- o-hafnium oxide [Pca21, #29], silicon substituting for hafnium, charge -1, spin 1/2, about C1 symmetry, nucleus: Hf with 7 O at 2.10 to 2.25 Å, 3.28 Å from the atom with the most spin: HSE (remark: the electron may be partly the host's own) net spin on the atom (in its Voronoi cell) 0.007 electrons, net d spin on the atom (in its PAW sphere) 0.007 electrons
- nickel cluster (n = 3) on a monolayer WSe2 support, putative global minimum, unreacted with the surface: rev-vdW-DF2 (remark: the same calculation in r2SCAN+rVV10 missed its lab check; rests on an intact structure that is metastable against reacting with the surface; the program warned about an electronic state; the flat form isn't level) binding energy per atom against free atoms (positive if bound) 2.91 eV
- clean W(110), Ru atom (bonded to 4 O) of intact adsorbed RuO4, adsorbate coverage of 0.88 per nm²: r²SCAN on r²SCAN+rVV10 geometries (remark: partly dissociated, with a bond stretched by over 18%; at best metastable, as a reacted form is lower) Bader charge of Ru (ground state) 1.36 e, Bader charge of Ru (with the core hole, counting its charge) 1.00 e, adsorbate's gain of Bader electrons with the core hole (which overstates the charge transfer) 1.11
- amorphous In-Ga-Zn-O (In:Ga:Zn = 1:1:2), O atom (bonded to 1 In, 1 Ga and 2 Zn; to 1 In, 1 Ga and 1 Zn without the defect; 3.96 Å from the defect) at an O vacancy holding two H (charge +2; as one H on metal and a hydroxyl; the missing O was bonded to 2 In and 2 Zn; nearest metals In at 2.0 Å, Zn at 2.5 Å, In at 2.8 Å, Zn at 3.1 Å and Zn at 3.5 Å): LAK on r²SCAN geometries (remark: such values missed their lab check; a learned potential made the glass) quadrupole coupling C_Q of ¹⁷O -2.53 MHz
- silylation channel of the gas-phase Al(CH3)2Cl + Si2H6 reaction leading to Al(SiH3)(CH3)2 + SiH3Cl: transition-state theory with Eckart tunneling on PW6B95-D3(BJ)//ωB97X-D3(BJ) (remark: not checked against measurements) log10 of the rate constant in cm³ molecule⁻¹ s⁻¹ (100 °C, high-pressure limit) -33.0, log10 of the rate constant in cm³ molecule⁻¹ s⁻¹ (200 °C, high-pressure limit) -29.1, log10 of the rate constant in cm³ molecule⁻¹ s⁻¹ (300 °C, high-pressure limit) -26.5, log10 of the rate constant in cm³ molecule⁻¹ s⁻¹ (400 °C, high-pressure limit) -24.6
- the aqueous cleavage of the Si-Si bond of Si(SiH3)2(OH)-SiH3 (a cluster model of silicon) by H2F3⁻, 3 further explicit waters, etchant at 1 mol/L, associative path: ωB97M-V/C-PCM//B3LYP-D4 (remark: this method missed its lab check) Gibbs energy barrier at 25 °C (largest rise from the reactants or any minimum reached first) 82.5 kJ/mol, log10 of the Eyring rate per bond in s⁻¹ (25 °C, 1 mol/L of etchant) -1.7
- clean Ir(111), Sn atom (in Cl3Sn; bonded to 3 Cl, and to Ir of the surface) of reacted SnCl4 (split into Cl3Sn (on Ir) and Cl (on Ir)), adsorbate coverage of 0.98 per nm²: r²SCAN ΔSCF on r²SCAN+rVV10 geometries (remark: its lab check passed, but had no case like this; its calibration, in a metal, may not carry over; other products may be lower) core-level Sn 3d5/2 binding energy (from the Fermi level, calibrated to one measured line) 485.42 eV
- CH* → C* + H* on I-precovered Rh(111) (6.0 I atoms/nm²), 1.01 nm² surface supercell: r²SCAN+rVV10//rev-vdW-DF2 (remark: not checked against measurements; the slab's lower magnetic state isn't used) reaction energy (each species adsorbed separately) 0.63 eV
- Σ5 (310)[001] symmetric tilt grain boundary in fcc Cu, pulled along its normal at 0 K with the lateral lattice held, 40-site bicrystal 3.6 Å across at its narrowest with boundaries 12 Å apart, 450 eV cutoff, strain counted from the clean bicrystal's length: r²SCAN distance between the Cu-Cu neighbours that the load stretches most (at the highest stress) 4.15 Å, radius of the largest void, to the nearest nucleus (at the highest stress) 2.2 Å, largest lateral slip between neighbouring atoms (at the highest stress) 0.2 Å
- hydroxylated ZrO2(-111) in the monoclinic phase, with 4.5 bridging OH/nm², reaction Ru(EtCp)(NC4H4) → Ru(NC4H4)* + EtCp* (Ru(EtCp)(NC4H4) = (ethylcyclopentadienyl)(pyrrolyl)ruthenium), 1.33 nm² surface unit cell: optB88-vdW//r²SCAN+rVV10 (remark: r2SCAN+rVV10 missed its lab check on barriers) activation barrier (from the adsorbed state) 2.91 eV, transition-state energy (relative to the separated reactants) 1.21 eV
- gas-phase dissociative ionization e⁻ + ZrCpBr3 → ZrBr3⁺ + Cp + 2 e⁻: PBE0-D3(BJ)//ωB97X-D3(BJ) (remark: not checked against measurements) thermochemical threshold energy at 0 K 11.83 eV
- spinel Rh2CuS4, cell and coordinates from the r²SCAN meta-GGA: GGA-PBEsol mean Fermi velocity 1.91 ×10⁵ m/s